{"formula": "VO2(B)", "sg": "C2/m", "xc": "DFT (r2SCAN)", "magnetisation μ_0M [T]": 0.34, "Fermi-level spin polarization magnitude [%]": 100, "energy advantage of parallel spin alignment over the best alternative arrangement [meV per magnetic atom]": 10}